First-principles data

* Y4N2STeSe in P-1, no. 2, 60% unlike-species pairs, P-1 ordering: vdW-DF3-opt2 theoretical energy band gap 1.27 eV
* C22H10Cl4N2 in P-1, no. 2, P = 3 GPa: GW (G₀W₀@r2SCAN) theoretical smallest direct gap 2.963 eV
* MnNi3Co in I4mm: PBEsol+DMFT largest long-lived d-shell local moment in the paramagnetic state 3.429 Bohr magnetons, maximum instantaneous local moment of a d shell 3.610 Bohr magnetons
* Zr3Ti3Sn2Ge in P-62m, no. 189: HISS+SOC average volume per atom 19.6 Å³ per atom
* Pb2Mg2SeTe3 in P-4m2, no. 115: PBEsol hole effective mass m_h* harmonically averaged over directions 0.610 m0
* Pd7Al3 in C2/m, no. 12, biaxially strained by -1.6% in the (010) plane: MEAM (force field) strain energy E_s 4.757 meV per atom, avg. in-plane stress (+ = tension) -3.605 GPa
* Fe3Al in I4/mmm, no. 139: EAM (force field) average volume per atom 12.5 Å³ per atom
* TaNbO in P4mm, no. 99: rVV10 second-order elastic constant C33 344.4 GPa, second-order elastic constant C44 56.69 GPa, ν (Hill average) 0.363